DFT results

compound; symmetry; system; functional; result
gallium monosulfide (GaS); -; two-dimensional structure, biaxial strain ε∥ = +3%; PBE; electron affinity (EA) 4.47 eV
rhombohedral ordered Cs₀.₅K₀.₅Cl; R-3m, no. 166; (0001) in-plane biaxial strain of +1%; MS2; volume 36.9 Å^3/atom